Simulation summary

DFT (r2SCAN) run on ZrAu2 in I4/mmm, #139 finished: density of electronic states g(E) within roughly 0.2 eV on either side of the Fermi level = 0.548 states/eV per atom, mean Fermi velocity ⟨v_F⟩ = 2.602 10⁵ m/s
r²SCAN+SOC run on Pb5Si3 in Pm, #6 finished: density of electronic states g(E) within roughly 0.2 eV on either side of the Fermi level = 0.175 states/eV per atom
DFT (PBEsol) run on La2PtAu in R3m finished: density of electronic states g(E) within roughly 0.2 eV on either side of the Fermi level = 0.582 states/eV per atom, mean Fermi velocity ⟨v_F⟩ = 3.649 10⁵ m/s, VRH shear modulus G = 20.15 GPa, VRH-averaged elastic modulus E = 55.19 GPa, elastic modulus C11 = 88.90 GPa, elastic modulus C12 = 59.16 GPa
hybrid DFT (HSE06) run on Ti2Zn in P-62m, on the lattice of Ti2Al finished: density of electronic states g(E) within roughly 0.2 eV on either side of the Fermi level = 0.841 states/eV per atom